DFT results

Within rev-vdW-DF2//r2SCAN+rVV10, the etch step CCl4(g) → CCl3 (near the surface, with no covalent bond to it) + Cl (on 2 Zr), where the CCl3 is held as a cation (CCl4 breaking its C-Cl bond) on pristine monoclinic ZrO2(001) (surface area of 1.07 nm² per cell) (remark: not checked against measurements; the surface is metastable, as it has a lower form) is found to have an adsorption energy before reaction (negative if bound) of -0.48 eV and a reaction energy (from the separated reactants to the product) of 0.06 eV.

Within r2SCAN+rVV10, wz-Al0.75Sc0.25N with Si and compensating vacancies on 6.25% and 2.08% of the cation lattice sites, respectively ((0001) layer under equibiaxial strain of -2%, one Al32Sc12Si3N48 special quasi-random cell, domain-wall-free polarity inversion through the h-BN-like layered structure) is found to have a volume per cation site (at the transition state) of 19.86 Å³, a c/a ratio (at the transition state) of 1.470 and a calculated band gap (at the transition state) of 2.4 eV.

H adatom on Al/Co-terminated CoAl(110) with 3.3 N(CH3)2 per nm² preadsorbed (in-plane cell area 0.91 nm²) was studied in optB88-vdW//rev-vdW-DF2 (remark: the same calculation in rev-vdW-DF2 missed its lab check on clean surfaces), where its formation energy (against H2(g)) equals -0.69 eV and its change in adsorption energy from the clean surface (positive if weaker) equals -0.01 eV.

Y impurity in zirconium disilicide (space group Cmcm, No. 63) (Δμi ≤ 0 and vacancy E_f ≥ 0 as the only bounds on the rich limits, no limits from other compounds) was studied in RPBE on r2SCAN geometries (remark: the same calculation in r2SCAN missed its lab check), where its equilibrium activation energy of diffusion by Zr vacancies, from its most stable site (Zr-rich) equals 7.83 eV and its equilibrium activation energy of diffusion by Zr vacancies, from its most stable site (Si-rich) equals 6.17 eV.